First-principles data

the CsCl-type RuAl Σ3 (112)[1-10] symmetric tilt boundary with P replacing Ru (boundary loaded with 2.29 solute atoms per nm²) was studied in r2SCAN (remark: the solute changed the boundary's structure), where its min. P-Ru interatomic distance, d_min equals 2.37 Å, its min. P-Al interatomic distance, d_min equals 2.48 Å, its Bader partial charge on the P solute equals -1.09 e and its dilation normal to the GB plane relative to the clean GB equals -0.02 Å. Within r2SCAN, P at the (10-13)[1-210] symmetric tilt grain boundary in hcp Ru (occupying Ru lattice sites, 4.5 solutes per nm²) is found to have a min. P-Ru interatomic distance, d_min of 2.38 Å, a nearest-neighbour P–P spacing (minimum) of 2.70 Å, a Bader partial charge on the P solute of -0.20 e and a dilation normal to the GB plane relative to the clean GB of -0.12 Å.